Calculated properties

[the learned potential PET-MAD, at its own relaxed structure and not DFT's] Sn2AsP (space group No. 123): mean atomic volume of the MLFF-optimized structure = 22.69 Å^3/atom, MLIP formation energy (MLIP-relaxed structures) = -0.002 eV atom⁻¹, formation energy with respect to competing phases, with relaxations and energies from the same ML interatomic potential = 44 meV atom⁻¹
[the learned potential PET-OMATPES, at its own relaxed structure and not DFT's] SnCoO4H2 (space group No. 7): mean atomic volume of the MLFF-optimized structure = 10.00 Å^3/atom, MLIP formation energy (MLIP-relaxed structures) = -1.326 eV atom⁻¹, formation energy with respect to competing phases, with relaxations and energies from the same ML interatomic potential = 44 meV atom⁻¹
[the learned potential PET-MAD, at its own relaxed structure and not DFT's] SnRh2Na2 (space group No. 164): mean atomic volume of the MLFF-optimized structure = 21.33 Å^3/atom, MLIP formation energy (MLIP-relaxed structures) = -0.085 eV atom⁻¹, formation energy with respect to competing phases, with relaxations and energies from the same ML interatomic potential = 166 meV atom⁻¹
[the learned potential PET-MAD, at its own relaxed structure and not DFT's] Ga2Li2Si3O10 (space group No. 1): mean atomic volume of the MLFF-optimized structure = 19.78 Å^3/atom, MLIP formation energy (MLIP-relaxed structures) = -2.502 eV atom⁻¹, formation energy with respect to competing phases, with relaxations and energies from the same ML interatomic potential = 174 meV atom⁻¹
[the learned potential PET-OMATPES, at its own relaxed structure and not DFT's] Cr2Mn2CAs2 (space group I4/mmm): mean atomic volume of the MLFF-optimized structure = 14.20 Å^3/atom, MLIP formation energy (MLIP-relaxed structures) = -0.275 eV atom⁻¹, formation energy with respect to competing phases, with relaxations and energies from the same ML interatomic potential = 81 meV atom⁻¹
[the learned potential PET-MAD, at its own relaxed structure and not DFT's] TcZnGe (space group P4/nmm): mean atomic volume of the MLFF-optimized structure = 15.62 Å^3/atom, MLIP formation energy (MLIP-relaxed structures) = 0.017 eV atom⁻¹, formation energy with respect to competing phases, with relaxations and energies from the same ML interatomic potential = 203 meV atom⁻¹
[the learned potential PET-MAD, at its own relaxed structure and not DFT's] Sc16Ge7C6 (space group P4mm): mean atomic volume of the MLFF-optimized structure = 17.61 Å^3/atom, MLIP formation energy (MLIP-relaxed structures) = -0.715 eV atom⁻¹, formation energy with respect to competing phases, with relaxations and energies from the same ML interatomic potential = 142 meV atom⁻¹
[the learned potential PET-OMATPES, at its own relaxed structure and not DFT's] V2CO5 (space group No. 15): mean atomic volume of the MLFF-optimized structure = 9.79 Å^3/atom, MLIP formation energy (MLIP-relaxed structures) = -2.149 eV atom⁻¹, formation energy with respect to competing phases, with relaxations and energies from the same ML interatomic potential = 29 meV atom⁻¹